{"formula": "NaMn4O8", "sg": "I4/m", "xc": "r2SCAN+U", "volume per atom [A^3/atom]": 10.7}
{"formula": "NaOH·3H2O", "sg": "Cm", "xc": "r2SCAN+rVV10", "ΔHf [eV atom⁻¹]": -1.15}
{"formula": "Al(OH)F2·H2O", "sg": "C2/m", "xc": "r2SCAN+rVV10", "volume per atom [A^3/atom]": 8.7}
{"formula": "potassium cyanide", "sg": "Imm2", "xc": "r²SCAN", "calculated Eg (direct) [eV]": 6.34}
{"formula": "PdZnTeO6", "sg": "P312", "case": "gap: HSE06, wavelength: 589, thickness: 500", "xc": "an independent-particle absorption spectrum (r2SCAN, shifted to HSE06's gap)", "reciprocal dispersive power": 14.1}
{"formula": "Mn2TaRb3As4", "sg": "Cm", "xc": "r2SCAN+rVV10", "largest atomic magnetic moment [μB]": 4.16, "volume magnetization μ0M [T]": 0.00, "ferromagnetic stabilization energy relative to the lowest competing magnetic order [meV per magnetic atom]": -68.2}
{"formula": "TaCuSi", "sg": "Pnma", "case": "no spin", "xc": "r²SCAN", "D_calc [g cm⁻³]": 10.96, "atomization energy per atom [eV atom⁻¹]": 5.93, "D(EF) [per eV per atom]": 0.092}
{"formula": "Re4CeB4", "sg": "P42/nmc", "xc": "r²SCAN", "ΔHf [eV atom⁻¹]": -0.25}